CsKCo2O5 (R-3m) by r2SCAN+U -> cell volume per atom 17.2 Å3/atom
Fe3(HPO4)2(OH)5·H2O (P1) by r2SCAN+rVV10 -> formation enthalpy -1.57 eV per atom